formula & system & method & remark & energy cost of removal at the easiest site found, with any ligands abstracted from the surface [eV] \\
\hline
Ge(110) terminated with 1 ML H (one per top Ge atom) and loaded with 4.4 HCl/nm² & removal of one surface atom as GeHCl2(g), 1.36 nm² cell & r²SCAN+rVV10 & not checked against measurements; a rebuilt layer, which a real surface needn't reach; an upper bound & 2.82 \\
23.6 F per nm² adsorbed on Ir(111) bearing a (2×2) quarter-monolayer of O in fcc hollows & removal of one surface atom as IrF3(g), 1.02 nm² cell & rev-vdW-DF2//r²SCAN+rVV10 & not checked against measurements; a rebuilt layer, which a real surface needn't reach; an upper bound & 3.76 \\
rearranged form of fluorinated α-Al2O3(1-102), with terminal F and bridging F, after adsorbing 4.9 HF per nm² & removal of one surface atom as H2O(g), 1.22 nm² cell & r²SCAN+rVV10 & not checked against measurements; a rebuilt layer, which a real surface needn't reach; an upper bound & 2.11 \\
initially bare Ag(111), after adsorbing 27.8 O per nm² & removal of one surface atom as AgO(g), 0.86 nm² cell & rev-vdW-DF2//r²SCAN+rVV10 & not checked against measurements; a rebuilt layer, which a real surface needn't reach; an upper bound; the slab may be too thin & 4.33 \\